compound & symmetry & case & functional & surface energy [J/m2] \\
\hline
CuYSb$_2$(100) & P4/nmm, No. 129 & 6.4 Å film & PBEsol & 1.02 \\